r²SCAN+rVV10 with HSE06 band edges run on ordered In0.75Al0.25As (P-43m, cubic), tantalum interstitial, an ordered alloy (remark: a lower state may be missing; a further charge may be stable) finished: lowest stable charge state q = 0.00 e
RPBE//rev-vdW-DF2 run on the reaction AlHBr2* → AlHBr* + Br* on Al/Sc-terminated Al3Sc(111) (remark: the saddle has no imaginary mode on a rigid slab; the saddle is mainly another motion than the bond's breaking; the top lies below the separated reactants or products) finished: reaction barrier measured from the adsorbed reactant = -0.06 eV, transition-state energy relative to the gas-phase reactant = -1.09 eV
rev-vdW-DF2//r²SCAN+rVV10 run on bare C54-TiSi2(001), reaction MoF6 → MoF5* + F* (with further changes of bonds), 1.57 nm² cell (remark: not checked against measurements; other bonds change too; the slab has a lower form) finished: reaction energy before product desorption, relative to the separated reactants = -4.75 eV
r²SCAN+rVV10 run on HfO2 in the amorphous state, one Ar atom, at one cell's lowest site, centred 2.34 Å from the nearest atom of the undisturbed glass, closest contact Ar to O 2.57 Å, at rest (remark: a learned potential made the glass; bonds of the glass change) finished: net atomic charge on Ar (Bader) = -0.04 e, displacement of the most displaced atom of the amorphous host = 0.73 Å, glass deformation energy E_def = 0.48 eV
r²SCAN on HSE06 geometries run on monoclinic ZrO2 (P2_1/c, monoclinic), aluminum-for-zirconium substitution, charge +1, spin 1, about C1 symmetry, nucleus: O with 1 Al at 2.00 Å and 3 Zr at 2.13 to 2.36 Å, 2.89 Å from the atom with the most spin (remark: a lower, rearranged state exists) finished: oxygen-17 quadrupole coupling constant (QCC) = -1.31 MHz, atomic spin population (Voronoi partitioning) = 0.054 electrons
r²SCAN with semicore states run on amorphous In-Ga-Zn oxide (In:Ga:Zn = 1:1:2), Ga atom (bonded to 4 O at 1.80 to 1.89 Å), defect-free, quenched sample 3 (remark: such values missed their lab check; a learned potential made the glass) finished: ⁷¹Ga quadrupolar coupling constant C_Q = 17.5 MHz
HSE06 on r²SCAN geometries run on Ga2O3 in the amorphous state, O atom (bonded to 3 Ga; 3.65 Å from the defect) at an O vacancy (charge 0; the missing O was bonded to 3 Ga; nearest metals Ga at 1.4 Å, Ga at 1.5 Å, Ga at 2.3 Å, Ga at 3.2 Å and Ga at 3.6 Å) (remark: such values missed their lab check; a learned potential made the glass) finished: ¹⁷O quadrupolar coupling constant C_Q = 5.77 MHz
DFT-r2SCAN run on hexagonal La2O3 (P-3m1, trigonal), complex formed by a hydrogen interstitial and a nitrogen-for-oxygen substitution, charge 0, at a 6-fold site of O, C3v symmetry, atom: the defect's H, with 1 N and 3 La as neighbours finished: d(H···O) in N–H···O (nearest facing acceptor) = 2.55 Å, N···O separation in the N–H···O contact with the nearest acceptor that the bond faces = 3.17 Å, N–H···O bond angle for the closest acceptor that N–H points towards = 119 degrees
transition-state theory on RPBE//r²SCAN+rVV10 run on bare amorphous Al2O3, reaction HfCl4 → HfCl3* + Cl* (dissociative adsorption), 1.11 nm² cell (remark: r2SCAN+rVV10 missed its lab check on barriers; one patch of a glass that a learned potential made) finished: log10(kf/s⁻¹) at 100 °C starting from the adsorbed pre-reaction complex = 10.3, log10(kf/s⁻¹) at 200 °C starting from the adsorbed pre-reaction complex = 10.7, log10(kf/s⁻¹) at 300 °C starting from the adsorbed pre-reaction complex = 11.0, log10(kf/s⁻¹) at 400 °C starting from the adsorbed pre-reaction complex = 11.1
r²SCAN+rVV10 run on shorted MIM structure with iridium-terminated IrAl(001) plates and a (001)-oriented P4mm BaTiO3 insulator, 16 cation planes thick, ending in TiO2 below and BaO above, CsCl-type IrAl strained to fit the film, abrupt single-domain model, polarized toward the top interface (remark: not checked against measurements; the electrode is strained by up to 6.2%) finished: zero-field polarization along the film normal for the mid-film geometry = 37.7 μC/cm², D (mid-film) = 38.3 μC/cm², relative change in out-of-plane lattice spacing from bulk to film center at the same in-plane lattice = 0.4 %
HSE06 on r²SCAN+rVV10 geometries run on 2H-MoS2 (P63/mmc) with As on 6.25% of the S sites (2.3×10²¹ cm⁻³), bulk layered crystal, periodic array of neutral dopants, at the undoped r2SCAN+rVV10 lattice, no spin-orbit coupling (remark: this method missed its lab check; the band is ill-defined at some k-points; the mass is rough, as the band is strongly mixed) finished: optical effective mass of the valence-band holes = 0.913 m₀, bare free-carrier plasmon energy = 1.87 eV
DFT-r2SCAN run on amorphous oxide of Ga and Zn in the atomic ratio 5:1, O atom (neighbours Ga at 1.88 Å (which has 4 O), Zn at 2.08 Å (4 O), Ga at 2.10 Å (4 O), Ga at 2.15 Å (6 O); 2.76 Å from the defect) at an O vacancy (charge +1; the missing O was bonded to 3 Ga and 1 Zn; nearest metals Ga at 1.6 Å, Ga at 1.9 Å, Zn at 2.6 Å, Ga at 2.8 Å and Ga at 3.6 Å) (remark: a learned potential made the glass; this form is never the stable one in HSE06) finished: s-orbital spin population in the atom's PAW sphere = 0.004 electrons, atomic p spin population (PAW sphere) = 0.050 electrons
LAK on r²SCAN geometries run on amorphous InGaZnO4, Zn atom (bonded to 4 O at 1.94 to 1.99 Å), defect-free, quenched sample 5 (remark: such values missed their lab check; a learned potential made the glass) finished: ⁶⁷Zn NMR quadrupolar coupling parameter C_Q = 24.6 MHz
ωB97M-V//ωB97X-D3(BJ) run on gas-phase reaction Zr(N(CH3)2)4 + cyclo[CH2SiH2CH2SiH2] → Zr(CH2SiH2CH2SiH2N(CH3)2)(N(CH3)2)3, second reactant: a molecular model of a carbosilane ring of two Si; surface modeled: a low-k organosilicate (remark: not checked against measurements; another of the model's groups binds in the highest saddle, which may lie too low) finished: enthalpy of the singlet transition state relative to the separated reactants at 298 K = 19.5 kJ mol⁻¹
rev-vdW-DF2//r²SCAN+rVV10 run on bare tungsten(110), reaction Et2S → C4H9S* + H* (by C-H scission; Et2S = diethyl sulfide), 1.13 nm² cell (remark: r2SCAN+rVV10 missed its lab check on barriers) finished: activation energy Ea referenced to the adsorbed state = 0.64 eV, transition-state energy relative to the separated reactants = -1.52 eV
RPBE//rev-vdW-DF2 run on C2H2(a) → 2 CH(a) over Ni(111) (remark: not checked against measurements) finished: surface reaction energy ΔE, each adsorbate in its own cell = 0.31 eV
LAK on r²SCAN geometries run on amorphous In-Zn oxide (In:Zn = 1:3), O atom (bonded to 2 In and 2 Zn; 3.88 Å from the defect) at an O vacancy (charge +2; the missing O was bonded to 2 In and 2 Zn; nearest metals In at 2.2 Å, Zn at 2.5 Å, Zn at 2.5 Å, In at 2.7 Å and In at 3.2 Å) (remark: such values missed their lab check; a learned potential made the glass) finished: ¹⁷O quadrupolar coupling constant C_Q = -0.81 MHz
HSE06 on r²SCAN geometries run on amorphous indium gallium zinc oxide with an atomic ratio of In:Ga:Zn = 2:3:1, In atom (bonded to 6 O at 2.12 to 2.22 Å), defect-free, quenched sample 2 (remark: such values missed their lab check, which had only other elements; a learned potential made the glass) finished: ¹¹⁵In nuclear quadrupole coupling constant (C_Q) = 128 MHz
r²SCAN-D4//ωB97X-D3(BJ) run on gaseous MoCpCl2⁺, triplet, cation of: dichloro(cyclopentadienyl)molybdenum (remark: the singlet is spin-contaminated, so the true gap is probably about twice this) finished: singlet–triplet electronic energy gap (ES − ET) = 0.24 eV
RPBE//r²SCAN+rVV10 run on TiN (100), bare, reaction Mo(cht)(CO)3 → C10H7MoO3* + H* (by C-H scission, with the H going to the surface's N; Mo(cht)(CO)3 = tricarbonyl(cycloheptatriene)molybdenum), 1.16 nm² cell (remark: not checked against measurements) finished: ΔE_rxn (separated reactants → adsorbed products, surface annealed) = 1.94 eV
DFT-HSE06 run on interstitial O in amorphous Ga-Zn oxide (Ga:Zn = 2:1), at a site where it rests at charge 0 as a peroxide ion, with O bonded to Ga at 1.92 Å, Zn at 1.96 Å, and O bonded to Ga at 1.87 Å (remark: a learned potential made the glass; not checked against measurements, and a related check on crystals missed; one site in one model) finished: (0/−2) thermodynamic transition level above the valence band edge = 0.90 eV
rev-vdW-DF2//r²SCAN+rVV10 run on wurtzite-structure (B4) CoO(0001) with 5.7 bridging OH per nm², standing in for the native oxide of cobalt, reaction O-H* + Hf(NMe2)4 → O-Hf(NMe2)3* + HNMe2 (Hf(NMe2)4 = tetrakis(dimethylamido)hafnium) at a full inhibitor layer of aniline (bound by aniline + OH* → C6H6N* + H2O; 3.6 per nm²), less one molecule per cell,, 1.40 nm² cell (remark: not checked against measurements; other bonds change too; the reference layer relaxed to a lower form; this method nearly closes the oxide's gap) finished: reaction energy before product desorption, relative to the separated reactants = -0.88 eV, overall energy change of reaction from isolated reactants to isolated products = -0.99 eV
rev-vdW-DF2 run on reaction MoH2Cp2* → MoH2(cyclo[CCHCHCHCH])(Cp)* + H* on Mo(110) precovered with 11.4 H per nm², 1.75 nm² cell (remark: the barrier may be far too high, as the path may not begin at the reactant's lowest pose) finished: transition-state C–H bond length for the bond being broken = 1.36 Å, transition-state imaginary-mode wavenumber with immobile slab atoms, sign dropped = 671 1/cm, Q_ads^TS (Bader, net) = -1.21 e, zero-point energy correction to the forward activation energy = -0.18 eV
optB86b-vdW on r²SCAN geometries run on N2 Ta1 Ti1 (I4_1/amd, tetragonal), V_N-mediated Cu_N diffusion, an ordered alloy (remark: the same calculation in r2SCAN missed its lab check; diffusion in real samples may be far faster) finished: diffusion activation energy at the equilibrium vacancy concentration, N2 reference = 4.54 eV